Calculated properties

The reaction O-H* + SiH2(NEt2)2 → O-SiH2(NEt2)* + HNEt2 (SiH2(NEt2)2 = bis(diethylamino)silane) at a full inhibitor layer of (dimethylamino)trimethylsilane (bound by SiMe3(NMe2) + H* → SiC3H9* + C2H7N; 0.7 per nm²) on model SiOCH: methylated a-SiO2, 2.8 Si-CH3 nm⁻², 1.4 OH nm⁻² (surface cell area 1.45 nm², p = 10 Pa) was studied in transition-state theory on optB88-vdW//r2SCAN+rVV10 (remark: not checked against measurements; a higher saddle may lie on the way; an unconfirmed saddle; one patch of a glass that a learned potential made; the slab may have a lower form; with estimated vibrations), where its k_B T² d ln k/dT for the reaction from the adsorbed state at 250 °C equals 1.02 eV, its log10 k_fwd (k_fwd in s⁻¹, adsorbed reactant) at 250 °C equals 1.6 and its lg of the reactive collision probability at the surface at 250 °C equals -8.0.